{"compound": "tetragonal BaAu₃Si", "space_group": "P4/nmm, #129", "method": "r2SCAN", "volume [Å³ per atom]": 22.8}
{"compound": "rhombohedral Bi₂S₂Se", "space_group": "R3̄m, #166", "method": "MACE-MPA-0+D3(BJ) (machine-learned potential)", "volume [Å³ per atom]": 26.8}